{"compound": "La₄Sn₂O", "space_group": "I4/mmm", "method": "r2SCAN", "net spin moment [μ_B/atom]": 0.22}
{"compound": "G-phase Hf₆Co₁₆Si₇", "method": "r2SCAN", "net spin moment [μ_B/atom]": 0.00}
{"compound": "NaCrO(AsO₄)", "space_group": "C2/c", "method": "r2SCAN+U", "remark": "the magnetic order is undecided", "net spin moment [μ_B/atom]": 0.25}
{"compound": "La₄TaN₅", "space_group": "I4/m", "method": "r2SCAN", "net spin moment [μ_B/atom]": 0.00}
{"compound": "PrSeBr", "space_group": "P2₁/c", "method": "r2SCAN+rVV10", "remark": "4f moments left out", "net spin moment [μ_B/atom]": 0.00}
{"compound": "α-MnB₂O₄", "method": "r2SCAN+U", "net spin moment [μ_B/atom]": 0.00}
{"compound": "marcasite-type ruthenium dinitride", "method": "r2SCAN", "net spin moment [μ_B/atom]": 0.00}
{"compound": "chalcopyrite copper gallium disulfide", "method": "r2SCAN+rVV10", "net spin moment [μ_B/atom]": 0.00}
{"compound": "SrAu2SiSe4", "space_group": "I222", "method": "r2SCAN+rVV10", "net spin moment [μ_B/atom]": 0.00}
{"compound": "Si3As4", "space_group": "P-43m", "method": "r2SCAN+rVV10", "net spin moment [μ_B/atom]": 0.00}
{"compound": "TlCuSe₂", "space_group": "I4̄2d", "method": "r2SCAN+rVV10", "net spin moment [μ_B/atom]": 0.00}
{"compound": "LaCO", "space_group": "C2/m", "method": "r2SCAN+rVV10", "net spin moment [μ_B/atom]": 0.00}